| compound | symmetry | case | theory | net μ_spin per cell [μB] | largest local magnetic moment (spin contribution) [μB] |
|---|---|---|---|---|---|
| rhombohedral scandium bismuth iron oxide (ScBiFe₂O₆) | R3 | V_Bi (q = 0), simulation box of 40 atoms | DFT-PBE | 2.998 | 3.724 |
| ordered W₀.₅Mo₀.₅Se₂ | - | V_Mo (q = 0) in a sheet, simulation box of 36 atoms | HSE06@PBE | 1.999 | 0.250 |